DFT results

Task: estimate the DFT-HSE06 result for interstitial H near the interface of orthorhombic Hf0.5Zr0.5O2(100) on amorphous SiO2 (2.3 Å into the orthorhombic Hf0.5Zr0.5O2 from interface 1, bonded to 1 O at charge +1, bonded to 1 Si at charge -1) (remark: one site in one model; a metastable level; the H stays a proton, with its electrons on the stack's own atoms; its depth differs with its charge; this method missed its lab check).
Answer: (+1/0) charge transition level above the VBM of orthorhombic Hf0.5Zr0.5O2 5.23 eV, (+1/0) charge transition level relative to the o-Hf0.5Zr0.5O2 CBM, measured downward 0.33 eV, ε(+1/0) − E_VBM, a-SiO2 5.83 eV, CTL (+1/0) depth below the a-SiO2 CBM 1.64 eV, (0/-1) charge transition level above the VBM of orthorhombic Hf0.5Zr0.5O2 1.75 eV and (0/-1) charge transition level relative to the o-Hf0.5Zr0.5O2 CBM, measured downward 3.82 eV